First-principles data

Q: What does LDA give for a bilayer of GaSe-type GaInS2 (S-Ga-In-S from the bottom) on HfSe2 sliding from AbC AccA to AbC BaaB stacking (sites lettered from the bottom, anions in capitals, strained to a common lattice) (remark: not checked against measurements)?
A: The peak interlayer shear stress (out of AbC AccA stacking) is 418 MPa.